Relaxed structures from a DFT study of an O vacancy near the interface of amorphous HfO2 on monolayer MoS2

They can include metastable forms and reference structures, such as a clean host or a free molecule. Learned potentials proposed many of the starting structures, and made any amorphous part.

A periodic cell (H8Hf46Mo16O95S32, charge +1, net moment 1 μB), relaxed in r2SCAN+rVV10:
197
Lattice="12.6898 0 0 0 10.9897 0 0 0 19.6023" pbc="T T T"
S 7.603 1.25 1.507
S 4.426 1.252 1.53
S 2.85 3.989 1.53
S 6.025 3.994 1.504
S 9.225 3.991 1.515
S 12.398 3.989 1.514
S 10.81 6.748 1.487
S 1.281 6.76 1.508
S 4.423 6.764 1.52
S 7.621 6.761 1.504
S 2.865 9.516 1.531
S 9.208 9.513 1.541
S 12.402 9.514 1.51
S 1.273 1.238 1.552
S 10.808 1.259 1.556
S 6.016 9.502 1.561
Mo 9.211 5.84 3.045
Mo 10.819 8.57 3.046
Mo 2.853 0.342 3.106
Mo 12.39 0.327 3.101
Mo 6.021 0.353 3.085
Mo 9.183 0.355 3.077
Mo 1.276 3.075 3.093
Mo 4.445 3.086 3.076
Mo 7.614 3.086 3.053
Mo 10.806 3.103 3.087
Mo 2.861 5.83 3.069
Mo 6.031 5.835 3.051
Mo 12.389 5.834 3.054
Mo 1.283 8.58 3.071
Mo 4.435 8.579 3.092
Mo 7.607 8.571 3.072
S 4.446 1.266 4.649
S 7.602 1.276 4.632
S 10.769 1.262 4.641
S 2.875 4.009 4.64
S 6.044 4.012 4.608
S 9.197 4.02 4.613
S 12.39 4.028 4.628
S 1.282 6.744 4.622
S 4.457 6.736 4.619
S 7.624 6.741 4.604
S 10.793 6.745 4.596
S 6.033 9.497 4.643
S 9.215 9.472 4.584
S 12.39 9.47 4.615
S 1.262 1.246 4.654
S 2.855 9.486 4.651
H 8.939 10.121 6.654
H 11.389 7.533 6.861
H 8.973 3.413 7.109
O 2.435 2.046 7.251
O 11.933 10.694 7.318
O 9.147 10.765 7.345
O 12.034 2.597 7.36
H 6.26 5.473 7.36
O 12.186 7.586 7.406
Hf 10.711 1.194 7.466
O 6.632 6.354 7.537
O 1.57 4.797 7.62
O 3.59 6.705 7.61
O 5.295 3.929 7.765
O 8.911 2.86 7.91
O 4.269 9.841 7.856
O 1.891 9.828 8.064
Hf 3.575 4.815 8.231
O 5.133 1.132 8.28
Hf 1.009 2.892 8.335
Hf 3.075 0.565 8.367
O 11.058 5.001 8.367
O 7.534 9.008 8.483
Hf 12.657 9.344 8.497
Hf 6.556 2.639 8.606
Hf 0.106 5.886 8.553
Hf 3.238 8.264 8.689
Hf 5.946 10.242 8.854
O 1.293 7.548 9.143
O 7.462 0.701 9.245
Hf 7.186 7.072 9.224
O 10.412 0.761 9.392
O 1.021 1.184 9.357
O 9.11 6.463 9.391
Hf 9.075 10.096 9.386
O 7.454 4.463 9.518
O 10.707 8.9 9.46
O 3.018 3.276 9.571
Hf 9.589 4.429 9.572
O 5.272 8.127 9.589
O 0.686 4.321 9.981
O 3.617 5.704 10.121
O 3.113 0.211 10.4
O 12.154 6.553 10.434
O 5.937 2.598 10.483
O 0.496 9.725 10.485
O 11.147 3.231 10.561
O 5.718 10.618 10.791
Hf 10.184 7.388 10.918
O 3.047 8.385 10.865
O 8.428 8.578 10.859
O 8.548 2.717 10.984
O 6.512 6.284 11.062
Hf 1.159 0.583 11.233
Hf 10.265 1.609 11.248
Hf 0.877 7.894 11.24
Hf 4.642 7.022 11.317
O 8.835 10.978 11.301
Hf 7.051 1.102 11.381
Hf 2.85 4.147 11.359
O 10.239 5.363 11.375
Hf 6.82 4.227 11.495
Hf 12.167 4.714 11.601
Hf 3.989 10.226 11.921
O 1.431 5.64 12.009
O 11.992 0.791 12.119
O 1.718 2.455 12.102
O 11.637 8.237 12.129
O 4.845 4.393 12.189
O 5.251 8.661 12.535
Hf 8.236 9.359 12.76
O 2.074 10.56 12.791
O 4.52 0.721 13.044
O 6.83 2.505 12.992
O 8.195 4.735 12.972
O 9.254 7.429 12.991
O 3.726 6.656 13.125
O 1.509 8.067 13.134
O 7.103 10.936 13.157
O 9.846 1.747 13.261
O 12.28 3.684 13.469
O 9.952 9.896 13.496
O 2.792 4.195 13.649
O 12.247 6.272 13.83
Hf 11.265 0.371 14.019
Hf 1.807 6.216 14.038
Hf 11.009 7.976 14.047
Hf 1.307 2.85 14.1
Hf 8.532 3.038 14.149
O 6.065 6.059 14.074
Hf 5.889 0.962 14.421
Hf 4.681 4.592 14.378
Hf 8.083 6.32 14.37
Hf 4.985 7.8 14.37
O 7.215 8.368 14.452
Hf 1.529 9.554 14.511
O 12.2 9.581 14.566
O 0.555 1.01 14.846
O 3.528 9.196 14.895
O 4.774 2.616 15.088
O 10.077 6.255 15.205
Hf 11.644 4.893 15.294
O 10.247 3.39 15.354
O 7.906 4.548 15.409
O 1.023 4.701 15.375
O 3.552 6.054 15.431
O 7.53 1.827 15.463
O 1.278 7.634 15.497
O 5.697 10.423 15.702
O 10.365 0.77 15.751
O 10.001 8.693 15.843
O 2.18 2.621 16.014
O 5.47 4.685 16.418
O 5.291 7.856 16.399
O 7.886 6.842 16.499
Hf 7.185 8.842 16.571
O 8.235 10.504 16.632
O 1.618 9.902 16.67
O 12.02 6.33 16.873
Hf 4.001 9.695 16.866
Hf 1.256 0.958 16.99
Hf 4.254 2.569 17.047
Hf 10.566 2.324 17.101
O 12.052 3.663 17.126
O 3.458 0.655 17.226
Hf 10.222 7.18 17.176
Hf 7.389 4.911 17.259
Hf 10.366 10.279 17.251
Hf 7.654 1.311 17.412
Hf 1.386 4.085 17.409
Hf 4.014 6.188 17.413
Hf 0.933 7.807 17.378
O 12.009 0.691 17.532
O 8.578 3.144 17.604
O 3.13 8.1 17.802
O 11.686 8.671 17.827
O 5.913 2.069 17.945
O 3.447 4.206 17.86
O 1.827 6.039 17.89
O 5.861 9.723 18.074
O 8.951 8.659 18.178
O 9.525 0.883 18.274
O 9.21 5.663 18.259
O 1.442 2.359 18.387
O 5.895 5.964 18.468
H 9.604 5.091 18.933
H 5.872 9.53 19.028
H 8.842 8.696 19.143
H 6.11 6.377 19.314

A periodic cell (H8Hf46Mo16O95S32, charge +1, net moment 1 μB), relaxed in r2SCAN+rVV10:
197
Lattice="12.6898 0 0 0 10.9897 0 0 0 19.6023" pbc="T T T"
S 1.38 1.46 1.534
S 4.523 1.472 1.534
S 7.691 1.463 1.491
S 10.906 1.469 1.537
S 6.112 4.2 1.517
S 9.318 4.185 1.514
S 12.491 4.188 1.518
S 7.701 6.95 1.483
S 10.899 6.93 1.468
S 1.382 6.952 1.503
S 4.517 6.978 1.541
S 2.97 9.724 1.516
S 6.113 9.73 1.537
S 9.312 9.726 1.491
S 12.508 9.713 1.473
S 2.952 4.203 1.551
Mo 9.28 0.554 3.048
Mo 9.296 6.034 3.032
Mo 12.482 6.033 3.049
Mo 1.381 8.784 3.049
Mo 7.704 8.783 3.035
Mo 10.919 8.775 3.004
Mo 2.951 0.55 3.094
Mo 12.483 0.521 3.07
Mo 6.119 0.558 3.08
Mo 1.372 3.286 3.101
Mo 4.541 3.295 3.093
Mo 7.712 3.296 3.052
Mo 10.894 3.301 3.087
Mo 2.955 6.039 3.085
Mo 6.124 6.043 3.058
Mo 4.542 8.801 3.085
S 9.318 9.669 4.538
S 1.346 1.44 4.631
S 10.859 1.44 4.627
S 7.709 1.474 4.619
S 6.145 4.222 4.619
S 9.291 4.223 4.615
S 12.474 4.229 4.634
S 1.368 6.958 4.619
S 4.555 6.96 4.627
S 7.722 6.962 4.59
S 10.877 6.957 4.566
S 2.948 9.696 4.636
S 6.146 9.705 4.63
S 12.483 9.666 4.582
S 4.541 1.464 4.65
S 2.969 4.215 4.659
H 8.925 10.106 6.643
H 11.399 7.483 6.796
H 8.938 3.367 7.115
O 2.45 1.98 7.253
O 9.116 10.74 7.348
O 11.893 10.65 7.312
O 12.023 2.555 7.364
H 6.266 5.411 7.353
O 12.173 7.532 7.378
Hf 10.685 1.166 7.475
O 6.645 6.284 7.544
O 1.564 4.726 7.601
O 3.604 6.622 7.622
O 5.291 3.849 7.777
O 8.892 2.808 7.913
O 4.262 9.778 7.866
O 1.875 9.758 8.049
Hf 3.567 4.731 8.222
O 5.116 1.069 8.313
Hf 1.006 2.823 8.329
O 11.006 4.952 8.327
Hf 3.064 0.498 8.372
Hf 0.074 5.803 8.513
O 7.515 8.951 8.481
Hf 12.631 9.284 8.455
Hf 6.543 2.571 8.647
Hf 3.226 8.197 8.671
Hf 5.934 10.184 8.874
O 1.282 7.46 9.107
Hf 7.169 7.012 9.236
O 7.449 0.643 9.264
O 1.006 1.103 9.342
O 10.392 0.714 9.398
O 9.088 6.398 9.384
O 10.691 8.84 9.445
Hf 9.062 10.04 9.377
O 2.987 3.188 9.569
O 7.437 4.392 9.552
Hf 9.571 4.367 9.557
O 5.261 8.054 9.595
O 0.606 4.244 9.914
O 3.646 5.586 10.132
O 3.099 0.143 10.413
O 12.132 6.481 10.401
O 5.925 2.528 10.532
O 0.472 9.645 10.456
O 11.106 3.162 10.555
O 3.028 8.303 10.838
O 8.402 8.501 10.833
O 5.714 10.562 10.815
Hf 10.164 7.318 10.904
O 8.523 2.639 11.004
O 6.496 6.211 11.1
Hf 1.125 0.492 11.214
Hf 0.852 7.813 11.174
Hf 10.248 1.543 11.271
Hf 4.618 6.953 11.308
O 8.829 10.898 11.303
Hf 7.058 1.04 11.424
Hf 2.902 4.032 11.371
O 10.215 5.297 11.361
Hf 6.838 4.148 11.542
Hf 12.151 4.644 11.575
Hf 3.988 10.174 11.935
O 1.454 5.489 11.958
O 11.979 0.717 12.139
O 1.705 2.353 12.086
O 11.621 8.161 12.116
O 4.857 4.281 12.24
O 5.251 8.597 12.494
Hf 8.203 9.257 12.734
O 2.045 10.479 12.791
O 8.197 4.646 13.043
O 9.23 7.348 12.971
O 1.529 7.908 13.046
O 4.541 0.621 13.103
O 6.862 2.417 13.062
O 3.753 6.563 13.163
O 7.124 10.858 13.191
O 9.798 1.647 13.284
O 12.242 3.571 13.412
O 9.922 9.776 13.491
O 2.777 4.067 13.636
O 12.216 6.158 13.722
Hf 11.186 0.253 14.032
Hf 1.799 6.074 13.985
Hf 11 7.882 14.027
Hf 1.265 2.748 14.057
O 6.027 5.95 14.191
Hf 8.558 2.981 14.277
Hf 5.04 7.759 14.341
Hf 4.647 4.474 14.412
Hf 8.05 6.253 14.391
O 7.188 8.3 14.41
Hf 1.54 9.339 14.425
Hf 5.931 0.881 14.47
O 12.219 9.475 14.514
O 3.546 9.121 14.836
O 0.423 1.031 14.941
O 4.776 2.505 15.095
Hf 11.551 4.806 15.226
O 10.008 6.181 15.151
O 0.939 4.541 15.309
O 10.298 3.179 15.439
O 1.349 7.484 15.415
O 7.889 4.506 15.524
O 3.425 5.795 15.475
O 7.55 1.786 15.571
O 5.724 10.282 15.687
O 10.393 0.58 15.801
O 9.921 8.707 15.875
O 2.215 2.502 16.04
O 5.24 7.777 16.36
O 11.986 6.49 16.539
O 7.867 6.911 16.478
O 5.312 4.494 16.558
Hf 7.123 8.876 16.608
O 1.601 9.713 16.562
Hf 3.943 9.512 16.848
Hf 1.288 0.74 16.865
Hf 11.158 2.062 17.135
Hf 4.244 2.478 17.051
Hf 10.152 7.111 17.14
O 8.152 10.539 17.086
O 11.866 4.034 17.153
O 3.346 0.513 17.264
Hf 1.248 3.996 17.288
Hf 7.219 5.046 17.335
Hf 0.82 7.715 17.288
Hf 10.284 10.15 17.335
Hf 3.828 6.01 17.436
O 12.082 0.18 17.476
Hf 7.692 1.53 17.554
O 1.646 5.917 17.848
O 3.033 7.936 17.755
O 5.755 1.576 17.897
O 11.597 8.519 17.902
O 0.567 2.227 18.037
O 3.25 3.991 17.98
O 7.84 3.406 18.128
O 5.69 9.352 18.138
O 9.724 1.305 18.209
O 9.174 5.64 18.221
O 8.932 8.521 18.24
O 5.677 6.043 18.489
H 9.519 4.948 18.801
H 5.873 10.048 18.785
H 5.825 6.686 19.195
H 8.797 8.417 19.191

A periodic cell (H8Hf46Mo16O95S32, charge +2), relaxed in r2SCAN+rVV10:
197
Lattice="12.6898 0 0 0 10.9897 0 0 0 19.6023" pbc="T T T"
S 1.163 1.18 1.523
S 4.326 1.189 1.513
S 7.498 1.194 1.503
S 10.69 1.205 1.53
S 2.742 3.924 1.507
S 5.918 3.932 1.495
S 9.107 3.932 1.515
S 12.277 3.933 1.499
S 1.167 6.695 1.491
S 4.317 6.692 1.493
S 7.513 6.705 1.498
S 10.688 6.689 1.475
S 5.903 9.436 1.538
S 2.747 9.45 1.508
S 9.085 9.456 1.529
S 12.279 9.453 1.49
Mo 5.923 5.774 3.041
Mo 9.096 5.782 3.042
Mo 12.274 5.776 3.042
Mo 10.696 8.518 3.038
Mo 2.744 0.277 3.084
Mo 5.914 0.284 3.076
Mo 9.083 0.294 3.071
Mo 12.274 0.271 3.079
Mo 1.165 3.018 3.071
Mo 4.335 3.023 3.063
Mo 7.505 3.027 3.055
Mo 10.695 3.042 3.077
Mo 2.749 5.766 3.05
Mo 1.166 8.519 3.055
Mo 4.322 8.515 3.069
Mo 7.496 8.516 3.066
S 1.154 1.187 4.638
S 4.332 1.2 4.636
S 7.495 1.208 4.631
S 10.672 1.205 4.631
S 2.759 3.946 4.624
S 5.925 3.951 4.605
S 9.089 3.962 4.614
S 12.281 3.97 4.617
S 1.171 6.684 4.61
S 4.34 6.674 4.604
S 7.508 6.684 4.603
S 10.683 6.69 4.595
S 2.742 9.423 4.634
S 5.912 9.43 4.635
S 9.098 9.416 4.587
S 12.274 9.416 4.604
H 8.956 10.107 6.695
H 11.332 7.528 6.991
H 9.008 3.433 7.131
O 2.447 2.041 7.21
O 12.074 2.59 7.323
O 11.964 10.69 7.306
H 6.296 5.486 7.388
O 12.194 7.585 7.423
O 9.179 10.774 7.354
Hf 10.747 1.19 7.494
O 6.668 6.373 7.534
O 1.603 4.815 7.625
O 3.615 6.728 7.585
O 5.333 3.95 7.754
O 4.31 9.835 7.842
O 8.941 2.869 7.922
O 1.93 9.827 8.041
O 5.173 1.139 8.247
Hf 3.616 4.843 8.235
Hf 3.108 0.561 8.335
Hf 1.047 2.902 8.311
O 11.11 5 8.381
O 7.577 9.014 8.502
Hf 0.008 9.354 8.51
Hf 6.586 2.652 8.608
Hf 0.146 5.904 8.578
Hf 3.281 8.264 8.703
Hf 5.984 10.248 8.844
O 1.327 7.568 9.147
O 7.496 0.716 9.246
Hf 7.216 7.075 9.238
O 1.064 1.2 9.332
O 10.454 0.77 9.405
O 9.154 6.49 9.396
Hf 9.107 10.108 9.419
O 3.049 3.295 9.546
O 7.482 4.502 9.516
O 10.735 8.917 9.467
Hf 9.621 4.456 9.59
O 5.304 8.125 9.604
O 0.765 4.336 10.031
O 3.642 5.736 10.101
O 3.157 0.205 10.355
O 12.182 6.576 10.442
O 5.968 2.617 10.476
O 0.542 9.747 10.473
O 11.192 3.271 10.566
O 5.756 10.617 10.774
Hf 10.21 7.415 10.939
O 3.083 8.377 10.888
O 8.467 8.606 10.902
O 8.586 2.757 10.977
O 6.562 6.311 11.084
Hf 1.218 0.617 11.216
Hf 10.298 1.651 11.247
O 8.87 0.021 11.323
Hf 2.811 4.175 11.329
Hf 0.92 7.92 11.258
Hf 7.078 1.1 11.371
O 10.262 5.386 11.395
Hf 4.677 6.999 11.355
Hf 6.849 4.248 11.496
Hf 12.198 4.759 11.628
Hf 4.027 10.223 11.891
O 1.466 5.729 12.001
O 12.037 0.798 12.065
O 1.795 2.459 12.132
O 11.675 8.267 12.127
O 4.862 4.488 12.161
O 5.26 8.666 12.57
O 2.118 10.551 12.732
Hf 8.266 9.381 12.816
O 4.515 0.745 12.995
O 6.847 2.527 12.95
O 8.201 4.744 13.009
O 9.287 7.431 13.04
O 3.759 6.679 13.172
O 1.513 8.136 13.177
O 7.074 10.933 13.153
O 9.902 1.753 13.257
O 12.326 3.603 13.431
O 9.998 9.891 13.521
O 2.769 4.278 13.643
O 12.254 6.197 13.756
Hf 11.339 0.346 13.946
Hf 11.074 7.926 14.042
Hf 8.557 3.027 14.147
O 6.089 6.14 14.112
Hf 1.811 6.3 14.053
Hf 1.365 2.852 14.156
Hf 5.874 1.125 14.347
Hf 4.642 4.734 14.329
Hf 8.109 6.3 14.428
Hf 5.032 7.881 14.429
O 7.237 8.39 14.483
Hf 1.552 9.7 14.513
O 12.231 9.583 14.578
O 0.759 0.891 14.763
O 3.606 9.378 14.918
O 4.767 2.754 14.973
Hf 11.657 4.71 15.186
O 10.154 6.117 15.171
O 7.611 1.76 15.386
O 10.17 3.341 15.4
O 1.06 4.804 15.355
O 7.795 4.477 15.455
O 3.595 6.297 15.469
O 1.204 7.712 15.552
O 10.498 0.683 15.708
O 10.159 8.469 15.849
O 5.575 0.097 16.03
O 2.277 2.713 16.042
O 8.395 10.354 16.264
O 12.42 2.93 16.422
O 5.299 4.739 16.392
O 8.048 6.819 16.473
O 5.42 8.247 16.456
Hf 7.406 8.724 16.623
O 1.751 10.045 16.689
Hf 3.996 9.937 16.851
Hf 10.587 2.132 17.044
Hf 4.265 2.702 16.958
Hf 1.186 1.162 17.055
O 11.786 5.473 17.13
Hf 10.482 10.08 17.142
Hf 10.236 6.845 17.163
Hf 7.595 1.006 17.279
Hf 7.245 4.422 17.323
Hf 1.247 4.234 17.374
Hf 1.167 8.06 17.434
O 3.4 0.86 17.474
Hf 4.005 6.192 17.453
O 12.048 0.449 17.61
O 8.679 2.862 17.603
O 6.15 2.572 17.72
O 11.836 8.338 17.757
O 3.324 4.263 17.856
O 1.826 6.197 17.86
O 3.289 8.248 17.853
O 9.481 0.587 18.131
O 9.124 8.553 18.144
O 6.573 10.176 18.158
O 8.999 5.445 18.256
O 5.92 5.876 18.421
O 1.191 2.578 18.464
H 9.45 4.824 18.844
H 8.997 8.684 19.099
H 6.565 9.971 19.105
H 6.235 6.303 19.229

A periodic cell (H8Hf46Mo16O95S32, charge +2), relaxed in HSE06+D3(BJ):
197
Lattice="12.6898 0 0 0 10.9897 0 0 0 19.6023" pbc="T T T"
S 1.155 1.197 1.54
S 4.321 1.209 1.527
S 7.497 1.215 1.525
S 2.738 3.946 1.522
S 5.915 3.95 1.519
S 9.103 3.953 1.54
S 12.269 3.952 1.521
S 1.159 6.712 1.511
S 4.313 6.71 1.517
S 7.51 6.721 1.525
S 10.682 6.706 1.507
S 2.741 9.467 1.523
S 5.903 9.456 1.546
S 9.083 9.47 1.55
S 12.272 9.469 1.513
S 10.684 1.224 1.553
Mo 2.743 5.785 3.048
Mo 5.917 5.792 3.046
Mo 12.27 5.793 3.046
Mo 10.691 8.536 3.043
Mo 2.74 0.296 3.075
Mo 5.909 0.303 3.069
Mo 9.079 0.31 3.071
Mo 12.27 0.289 3.079
Mo 1.16 3.036 3.066
Mo 4.329 3.042 3.058
Mo 7.5 3.046 3.058
Mo 10.69 3.06 3.08
Mo 9.091 5.8 3.052
Mo 1.161 8.538 3.052
Mo 4.318 8.536 3.062
Mo 7.491 8.535 3.065
S 1.154 1.206 4.612
S 4.327 1.218 4.607
S 7.487 1.224 4.607
S 10.669 1.22 4.611
S 2.752 3.963 4.596
S 5.916 3.967 4.586
S 9.084 3.977 4.598
S 12.279 3.984 4.598
S 1.167 6.704 4.588
S 4.33 6.697 4.584
S 7.499 6.705 4.588
S 10.681 6.709 4.582
S 2.738 9.445 4.605
S 9.091 9.436 4.57
S 12.273 9.435 4.585
S 5.904 9.451 4.607
H 8.983 10.108 6.691
H 11.348 7.513 6.969
H 9.009 3.418 7.119
O 2.455 2.026 7.214
O 12.077 2.581 7.338
O 11.954 10.68 7.313
H 6.307 5.477 7.411
O 12.198 7.578 7.412
O 9.18 10.771 7.357
Hf 10.749 1.186 7.501
O 6.701 6.354 7.537
O 1.609 4.806 7.624
O 3.618 6.72 7.601
O 5.333 3.953 7.772
O 8.95 2.857 7.905
O 4.304 9.83 7.856
O 1.925 9.811 8.037
Hf 3.096 0.545 8.335
O 5.168 1.13 8.255
Hf 1.058 2.896 8.308
Hf 3.616 4.841 8.251
O 11.09 5.02 8.367
O 7.569 9.026 8.51
Hf 0.004 9.339 8.503
Hf 6.577 2.647 8.617
Hf 0.142 5.89 8.574
Hf 3.276 8.259 8.706
Hf 5.973 10.254 8.855
O 1.322 7.559 9.144
Hf 7.214 7.093 9.231
O 7.488 0.71 9.26
O 1.082 1.192 9.33
O 10.443 0.763 9.41
O 9.135 6.482 9.414
Hf 9.106 10.103 9.424
O 7.502 4.448 9.523
O 10.73 8.907 9.467
O 3.037 3.309 9.56
Hf 9.63 4.457 9.583
O 5.303 8.124 9.607
O 0.715 4.323 9.995
O 3.646 5.729 10.12
O 3.152 0.188 10.359
O 12.19 6.568 10.439
O 5.968 2.608 10.487
O 0.537 9.731 10.469
O 11.162 3.26 10.569
O 5.749 10.615 10.785
Hf 10.213 7.407 10.937
O 3.087 8.367 10.883
O 8.476 8.606 10.909
O 8.571 2.725 11.023
O 6.553 6.29 11.047
Hf 1.216 0.603 11.21
O 8.861 0.011 11.332
Hf 10.29 1.637 11.258
Hf 0.921 7.909 11.252
Hf 7.076 1.094 11.38
Hf 2.858 4.168 11.36
O 10.277 5.383 11.385
Hf 4.683 6.998 11.358
Hf 6.856 4.238 11.495
Hf 12.204 4.74 11.612
Hf 4.021 10.227 11.9
O 1.472 5.689 11.995
O 12.035 0.785 12.057
O 1.808 2.445 12.126
O 11.682 8.233 12.135
O 4.869 4.484 12.164
O 5.244 8.668 12.578
O 2.11 10.534 12.726
Hf 8.274 9.384 12.823
O 4.503 0.755 13.003
O 6.836 2.528 12.964
O 8.209 4.731 13
O 9.286 7.428 13.033
O 3.762 6.668 13.169
O 1.521 8.107 13.168
O 7.059 10.93 13.174
O 9.919 1.737 13.268
O 12.35 3.601 13.425
O 10.012 9.872 13.513
O 2.791 4.256 13.648
O 12.28 6.192 13.783
Hf 11.353 0.333 13.947
O 6.109 6.173 14.032
Hf 1.817 6.268 14.041
Hf 11.065 7.915 14.042
Hf 1.38 2.819 14.137
Hf 8.573 3.023 14.145
Hf 5.862 1.183 14.328
Hf 4.662 4.78 14.342
Hf 8.119 6.288 14.419
Hf 5.048 7.895 14.427
O 7.261 8.384 14.488
Hf 1.538 9.659 14.498
O 12.223 9.551 14.587
O 0.713 0.859 14.733
O 3.602 9.394 14.904
O 4.807 2.832 14.989
Hf 11.684 4.709 15.192
O 10.173 6.13 15.16
O 7.607 1.76 15.381
O 10.2 3.335 15.383
O 7.84 4.476 15.436
O 1.094 4.738 15.351
O 3.613 6.318 15.461
O 1.218 7.663 15.54
O 10.509 0.667 15.711
O 10.104 8.479 15.855
O 2.296 2.552 16.012
O 5.306 0.456 16.138
O 5.434 4.948 16.341
O 8.341 10.394 16.256
O 5.457 8.43 16.412
O 12.428 2.919 16.458
O 8.038 6.789 16.48
Hf 7.452 8.728 16.629
O 1.722 9.984 16.666
Hf 4.291 2.398 16.924
Hf 3.919 9.902 16.857
Hf 10.588 2.133 17.034
Hf 1.155 1.106 17.086
O 11.791 5.502 17.101
Hf 10.472 10.086 17.14
Hf 10.249 6.846 17.158
Hf 7.605 1.073 17.296
Hf 7.257 4.499 17.307
Hf 1.335 4.15 17.353
Hf 4.04 6.08 17.445
Hf 1.174 7.96 17.419
O 12.023 0.427 17.638
O 3.267 0.75 17.64
O 8.697 2.889 17.589
O 6.158 2.655 17.717
O 3.412 4.137 17.703
O 11.844 8.315 17.729
O 3.281 8.19 17.816
O 1.861 6.098 17.874
O 9.48 0.608 18.115
O 6.603 10.239 18.134
O 9.133 8.572 18.156
O 9.024 5.473 18.28
O 1.212 2.539 18.471
O 5.913 5.897 18.473
H 9.454 4.852 18.876
H 8.994 8.711 19.103
H 6.495 10.047 19.072
H 6.164 6.259 19.327
